Computed values

* anatase TiO2, iron substitutional on titanium (FeTi), charge -1, spin 5/2, about D2d symmetry, nucleus: Ti with 6 O at 1.87 to 1.99 Å, 3.75 Å from the atom with the most spin, mean of 4 alike: PBEsol on HSE06 geometries (remark: hardly checked against measurements for such a metal) ⁴⁷Ti Fermi contact term a_iso -0.59 MHz, ⁴⁷Ti anisotropic hyperfine coupling b (A∥ = a + 2b) -0.25 MHz